First-principles data

compound	space group	case	measured	functional	remark	net magnetic moment [μB per atom]
orthorhombic Li2PtMnF7	Imma	-	-	r²SCAN	-	0.4
rhombohedral Ta2CrC2	R-3m	-	-	LDA	-	0.3
CrCTe	Pmn21	-1% biaxial strain in the (010) plane	-	PBE	-	0.7
cubic Fe3Ni	Pm-3m	lattice parameters set to Fe3Pt values	-	r²SCAN	-	2.4
hexagonal Cr3Fe3Ge2	P-6m2	-	-	LDA	-	0.6
MoZrTaS6	-	two-dimensional crystal	-	LDA (VWN)	-	0.0
orthorhombic OsAl2	Immm	-	-	LDA	-	0.0
tetragonal TaMnP	P4/nmm	-	-	PBEsol	-	0.5
L10 FePd	P4/mmm	-	FePd (disordered fcc, Fm-3m): saturation moment per atom = 1.5 μB (298 K, atomically disordered)	PBEsol	-	1.7
NiSiF6	P4/mmm	-	-	rev-vdW-DF2	-	0.2
hexagonal Ba3FeN3	P6_3/m	-	-	PBEsol	-	0.0
tetragonal La2RuAlO6	P4/mmm	-	-	PBEsol	-	0.0
rhombohedral NiCu	R-3m	lattice parameters set to TiCu values	-	PBEsol	-	0.2
hexagonal HfVS4	P-6m2	ε_biax = +1.6% in the (0001) plane, all other strains zero	-	LDA	-	0.1
cubic Co	Fm-3m	-	saturation moment per atom = 1.751 μB (fcc, extrapolated from measurements above the hcp-fcc transformation)	PBE	-	1.7
rhombohedral Mn2HfSnO6	R3	-	-	HSE06	-	0.0
RuCr2Pd	P4/mmm	-	-	PBE	-	0.0
Fe3Co2Ni	P4/mmm	-	-	AM05	-	2.0
TiPtTe4	P2/m	at 6 GPa	-	PBE	-	0.0
tetragonal VNbO4	I4_1md	collinear AFM, moments changing sign from one (001) plane to the next	-	PBEsol	-	0.0
orthorhombic CoVNb2O8	Cmm2	-	-	r²SCAN	-	0.0
rhombohedral Bi2FeAlO6	R3	-1.5% axial strain along [0001] at fixed cross-section	-	PBEsol	not the ground state	0.5
SbFeO3	R3m	+1.5% uniaxial strain along [0001]	-	PBE	-	0.0
hexagonal AgCrGeO4	P6_222	-	-	PBE+U	-	0.4
tetragonal Sr3ZnFe2O6	P4/mmm	-	-	PBEsol	-	0.5
RuCoPtNi	Pmmm	-	-	rev-vdW-DF2	-	0.6
monoclinic VNb2TaO8	P2/m	-	-	LDA	-	0.2
MnZnTiO4	Imma	-	-	PW91	-	0.7
cubic Ru3HgC	Pm-3m	-3% axial strain along [110] at fixed cross-section	-	PBEsol	doubtful	0.0
monoclinic FeCo2NiB4	Pm	ε_biax = -4.5% in the (100) plane, all other strains zero	-	PBE	-	0.0
orthorhombic Nb2WVO8	Cmm2	-	-	HSEsol	not the ground state	0.2
IrCo2	I4/mcm	-	-	r²SCAN	-	1.6